Simulation summary

According to HISS, an As vacancy near the interface of Al2O3 on In0.5Ga0.5As(110) (0.6 Å into the In0.5Ga0.5As from interface 1, the upper (110) face of In0.5Ga0.5As against Al2O3, at a site bonded to 1 Al + 2 Ga + 1 In) (remark: one site in one model; a metastable level in HSE06; the same calculation in HSE06 missed its lab check) has a transition level above valence band of In0.5Ga0.5As (+3/+2) of 0.10 eV and a transition level above valence band of In0.5Ga0.5As (+1/0) of 0.76 eV.